DFT results

* amorphous InGaZnO4, O atom (bonded to 2 In and 1 Zn; 3.22 Å from the defect) at an O vacancy holding one H (charge +1; as H on metal; the missing O was bonded to 2 In and 1 Ga; nearest metals Ga at 1.8 Å, In at 2.2 Å, In at 3.0 Å, Ga at 3.7 Å and Ga at 3.7 Å): LAK on r2SCAN geometries (remark: such values missed their lab check; a learned potential made the glass) ¹⁷O C_Q 4.54 MHz